| crystal | symmetry | case | measured | theory | ΔE_f [eV per atom] |
|---|---|---|---|---|---|
| Pt1 Sr3 Zn2 | Pnma | - | - | r2SCAN | -0.5 |
| ZrIrZn | Pnma | - | - | r2SCAN | -0.7 |
| Al1 Gd1 Ni2 | Pmma | - | - | r2SCAN | -0.5 |
| NdNiGa4 | Cmcm | - | - | r2SCAN | -0.6 |
| L21 ScPt2In | - | - | - | r2SCAN+rVV10 | -1.0 |
| Tl2O3 | Ia-3 | - | formation enthalpy = -394.6 kJ/mol (Mn2O3 type (D5_3), 298 K) | r2SCAN+rVV10 | -0.8 |
| Mg1 Nb4 O10 | P1 | - | - | r2SCAN | -2.9 |
| K2NiF4-type Rb2MgF4 | I4/mmm | no spin | - | r2SCAN+U+rVV10 | -3.4 |